At the r2SCAN level, Zn2FeSc3 [P4/mmm] shows an atomic volume of 17.9 Å3/atom.
According to r2SCAN+rVV10, IrAg2RbCl6 [R-3] has a mean Bader atomic volume of rubidium of 28.2 Å^3, a mean Bader atomic volume of silver of 19.9 Å^3, a mean Bader atomic volume of iridium of 14.7 Å^3 and a mean Bader atomic volume of chlorine of 27.6 Å^3.